DFT results

Crystal & Space group & System & Functional & Result \\
\hline
GaAlS3 & Cc & - & G0W0 with spin-orbit coupling & theoretical band gap E$_{g}$ 3.96 eV \\
Au & Fm-3m & - & r²SCAN & enthalpy of formation 0.00 eV/atom \\
tetragonal Na$_{2}$ZnSiTe$_{4}$ & I$\bar{4}$2m & - & r²SCAN+rVV10 & B$_{0}$ 27 GPa \\
In2HfS3 & P21/m & - & rev-vdW-DF2 & enthalpy of formation -1.02 eV/atom \\
NbHfO4 & I4_1md, No. 109 & - & r²SCAN & D$_{calc}$ 7.54 g cm⁻³; signed distance to the hull of all other phases (positive above) 87 meV atom⁻¹; atomisation energy per atom 7.24 eV/atom \\
tetragonal AgCuCdGeSe$_{4}$ & I$\bar{4}$ & - & Boltzmann equation in r²SCAN & lattice thermal conductivity anisotropy ratio κ$_{max}$/κ$_{min}$ at room temperature (BTE, r2SCAN) 1.15; lattice contribution to the thermal conductivity along the least conducting axis at room temperature, calculated by solving the BTE with the r²SCAN functional 1.17 W/mK; mean phonon Γ/ω (r2SCAN, 300 K) 4.6 %; κ$_{l}$,avg (300 K, phonon BTE, r2SCAN) 1.29 W/mK \\
orthorhombic Ta$_{6}$Nb$_{5}$Rh & Immm & (001) facet & r²SCAN & specific surface energy 2.44 J/m^2 \\
beta-gallium(II) sulfide & P6$_{3}$/mmc & - & the Bethe-Salpeter equation for an X-ray absorption spectrum (on r²SCAN's bands) & BSE absorption cross-section at the first S K-edge peak 0.37 Mb \\
trigonal Ni$_{9}$In$_{3}$H$_{2}$ & P$\bar{3}$m1 & - & r²SCAN & cell volume per atom 11.0 A^3/atom \\
rhombohedral ZnTe$_{6}$O$_{13}$ & R$\bar{3}$ & - & r²SCAN & optical permittivity ε$_{opt}$ 4.91; min. optical phonon freq. (Γ point) 52 1/cm; maximum zone-center phonon frequency with LO-TO splitting 788 1/cm; frequency of the softest polar mode 56 1/cm; birefringence in the static limit 2.28 \\
tetragonal LiCd$_{2}$InTe$_{4}$ & I$\bar{4}$2m & - & strained cells' levels (r²SCAN, without spin-orbit coupling) & valence-band deformation potential 1.2 eV \\
hexagonal LuPdIn & P$\bar{6}$2m & - & r²SCAN & B$_{0}$ 102 GPa \\